Simulation summary

Q: What does DFT-HSE06 give for Zn2SnAs3 (space group Cc)?
A: The average DOS within approximately ±0.4 eV of the Fermi level is 0.342 states/eV per atom.

Q: What does optB88-vdW give for a neutral Sr vacancy (VSr) in Sr$_2$FeAlO$_6$ (space group P4/mmm) (40-atom cell)?
A: The average DOS within approximately ±0.4 eV of the Fermi level is 0.454 states/eV per atom, the DOS spin polarization near E$_F$ is -15.65 % and the maximum site-projected spin moment is 2.382 Bohr magnetons.

Q: What does DFT-r2SCAN give for a neutral Zn antisite on the Sc site (ZnSc) in Sc$_3$Co$_2$Zn$_3$ (space group P$\bar{6}$2m) (24-atom cell)?
A: The average DOS within approximately ±0.4 eV of the Fermi level is 0.739 states/eV per atom.

Q: What does DFT-r2SCAN give for a substitutional Ag impurity at the Pd site (AgPd) in SrPd$_4$In$_6$ (space group I$\bar{4}$2m) (1 in 12)?
A: The average DOS within approximately ±0.4 eV of the Fermi level is 0.409 states/eV per atom.